Computed values

At the r2SCAN meta-GGA level, Al$_{3}$SbZr$_{12}$ (Pmmm, #47) shows a plasma frequency ω$_{p}$ of 3.07 eV, an rms electron group velocity at E$_{F}$ of 2.91 ×10⁵ m/s, an electrical resistivity times electron MFP of 16.2 ×10⁻¹⁶ Ω m², a lowest plasma frequency ω$_{p}$ of 2.76 eV, a largest principal plasma frequency of 3.26 eV and a ρλ product along the best axis of 14.7 ×10⁻¹⁶ Ω m².
According to r2SCAN meta-GGA, Ni14PtAu (Amm2) has a plasma frequency ω$_{p}$ of 5.46 eV, an rms electron group velocity at E$_{F}$ of 3.87 ×10⁵ m/s, an electrical resistivity times electron MFP of 8.62 ×10⁻¹⁶ Ω m², a lowest plasma frequency ω$_{p}$ of 4.84 eV, a largest principal plasma frequency of 5.91 eV and a ρλ product along the best axis of 7.41 ×10⁻¹⁶ Ω m².
According to r2SCAN meta-GGA, Sc2Co5GeB2 (P4/mbm) has a plasma frequency ω$_{p}$ of 2.57 eV, an rms electron group velocity at E$_{F}$ of 3.20 ×10⁵ m/s, an electrical resistivity times electron MFP of 28.4 ×10⁻¹⁶ Ω m², a lowest plasma frequency ω$_{p}$ of 1.86 eV, a largest principal plasma frequency of 3.58 eV and a ρλ product along the best axis of 17.0 ×10⁻¹⁶ Ω m².
According to r2SCAN meta-GGA, Ca2ScMn6Si6 (I4/mmm) has a plasma frequency ω$_{p}$ of 1.72 eV, an rms electron group velocity at E$_{F}$ of 1.85 ×10⁵ m/s, an electrical resistivity times electron MFP of 33.4 ×10⁻¹⁶ Ω m², a lowest plasma frequency ω$_{p}$ of 1.20 eV, a largest principal plasma frequency of 1.92 eV and a ρλ product along the best axis of 26.9 ×10⁻¹⁶ Ω m².
According to r2SCAN meta-GGA, Ga$_{3}$Pt$_{4}$Sc$_{2}$ (C2/m, #12) has a plasma frequency ω$_{p}$ of 3.63 eV, an rms electron group velocity at E$_{F}$ of 5.85 ×10⁵ m/s, an electrical resistivity times electron MFP of 22.6 ×10⁻¹⁶ Ω m², a lowest plasma frequency ω$_{p}$ of 2.96 eV, a largest principal plasma frequency of 4.59 eV and a ρλ product along the best axis of 15.4 ×10⁻¹⁶ Ω m².
At the r2SCAN meta-GGA level, Ga$_{3}$Mn$_{6}$V (P2$_{1}$/m, #11) shows a plasma frequency ω$_{p}$ of 2.58 eV, an rms electron group velocity at E$_{F}$ of 2.68 ×10⁵ m/s, an electrical resistivity times electron MFP of 25.2 ×10⁻¹⁶ Ω m², a lowest plasma frequency ω$_{p}$ of 1.95 eV, a largest principal plasma frequency of 2.98 eV and a ρλ product along the best axis of 18.7 ×10⁻¹⁶ Ω m².
At the r2SCAN meta-GGA level, GePd$_{2}$Rh (Fmmm, #69) shows a plasma frequency ω$_{p}$ of 3.44 eV, an rms electron group velocity at E$_{F}$ of 3.38 ×10⁵ m/s, an electrical resistivity times electron MFP of 15.2 ×10⁻¹⁶ Ω m², a lowest plasma frequency ω$_{p}$ of 3.21 eV, a largest principal plasma frequency of 3.58 eV and a ρλ product along the best axis of 13.7 ×10⁻¹⁶ Ω m².
At the r2SCAN meta-GGA level, La$_{6}$O$_{12}$Sb (R$\bar{3}$, #148) shows a plasma frequency ω$_{p}$ of 0.66 eV, an rms electron group velocity at E$_{F}$ of 0.62 ×10⁵ m/s, an electrical resistivity times electron MFP of 78.0 ×10⁻¹⁶ Ω m², a lowest plasma frequency ω$_{p}$ of 0.49 eV, a largest principal plasma frequency of 0.73 eV and a ρλ product along the best axis of 65.3 ×10⁻¹⁶ Ω m².
At the r2SCAN meta-GGA level, Ca$_{2}$La$_{2}$PdPt$_{2}$ (C2/m, #12) shows a plasma frequency ω$_{p}$ of 2.86 eV, an rms electron group velocity at E$_{F}$ of 4.16 ×10⁵ m/s, an electrical resistivity times electron MFP of 27.1 ×10⁻¹⁶ Ω m², a lowest plasma frequency ω$_{p}$ of 2.48 eV, a largest principal plasma frequency of 3.31 eV and a ρλ product along the best axis of 20.6 ×10⁻¹⁶ Ω m².
According to r2SCAN meta-GGA, Co$_{2}$IrRu (I$\bar{4}$m2, #119) has a plasma frequency ω$_{p}$ of 5.48 eV, an rms electron group velocity at E$_{F}$ of 3.56 ×10⁵ m/s, an electrical resistivity times electron MFP of 6.56 ×10⁻¹⁶ Ω m², a lowest plasma frequency ω$_{p}$ of 5.12 eV, a largest principal plasma frequency of 5.65 eV and a ρλ product along the best axis of 6.13 ×10⁻¹⁶ Ω m².
According to r2SCAN meta-GGA, CoRuY$_{2}$Zn (Imm2, #44) has a plasma frequency ω$_{p}$ of 3.20 eV, an rms electron group velocity at E$_{F}$ of 3.37 ×10⁵ m/s, an electrical resistivity times electron MFP of 18.0 ×10⁻¹⁶ Ω m², a lowest plasma frequency ω$_{p}$ of 2.36 eV, a largest principal plasma frequency of 3.78 eV and a ρλ product along the best axis of 13.2 ×10⁻¹⁶ Ω m².
At the r2SCAN meta-GGA level, Fe$_{5}$La$_{2}$Si$_{4}$ (Fmmm, #69) shows a plasma frequency ω$_{p}$ of 1.74 eV, an rms electron group velocity at E$_{F}$ of 2.58 ×10⁵ m/s, an electrical resistivity times electron MFP of 45.8 ×10⁻¹⁶ Ω m², a lowest plasma frequency ω$_{p}$ of 1.58 eV, a largest principal plasma frequency of 2.01 eV and a ρλ product along the best axis of 33.5 ×10⁻¹⁶ Ω m².
At the r2SCAN meta-GGA level, GePtTe (Pmn2$_{1}$, #31) shows a plasma frequency ω$_{p}$ of 2.14 eV, an rms electron group velocity at E$_{F}$ of 5.80 ×10⁵ m/s, an electrical resistivity times electron MFP of 65.6 ×10⁻¹⁶ Ω m², a lowest plasma frequency ω$_{p}$ of 1.78 eV, a largest principal plasma frequency of 2.48 eV and a ρλ product along the best axis of 49.6 ×10⁻¹⁶ Ω m².
According to r2SCAN meta-GGA, Ca$_{2}$GaRh$_{5}$Si$_{2}$ (P4/mbm, #127) has a plasma frequency ω$_{p}$ of 2.86 eV, an rms electron group velocity at E$_{F}$ of 4.47 ×10⁵ m/s, an electrical resistivity times electron MFP of 28.7 ×10⁻¹⁶ Ω m², a lowest plasma frequency ω$_{p}$ of 2.44 eV, a largest principal plasma frequency of 3.56 eV and a ρλ product along the best axis of 17.4 ×10⁻¹⁶ Ω m².
According to r2SCAN meta-GGA, Ba$_{2}$CaIn$_{3}$Sn$_{4}$ (P$\bar{4}$m2, #115) has a plasma frequency ω$_{p}$ of 3.63 eV, an rms electron group velocity at E$_{F}$ of 5.74 ×10⁵ m/s, an electrical resistivity times electron MFP of 23.5 ×10⁻¹⁶ Ω m², a lowest plasma frequency ω$_{p}$ of 3.45 eV, a largest principal plasma frequency of 3.71 eV and a ρλ product along the best axis of 21.5 ×10⁻¹⁶ Ω m².
According to r2SCAN meta-GGA, Co$_{3}$Fe$_{3}$Si$_{2}$ (R3m, #160) has a plasma frequency ω$_{p}$ of 5.12 eV, an rms electron group velocity at E$_{F}$ of 7.76 ×10⁵ m/s, an electrical resistivity times electron MFP of 15.1 ×10⁻¹⁶ Ω m², a lowest plasma frequency ω$_{p}$ of 4.64 eV, a largest principal plasma frequency of 5.34 eV and a ρλ product along the best axis of 13.9 ×10⁻¹⁶ Ω m².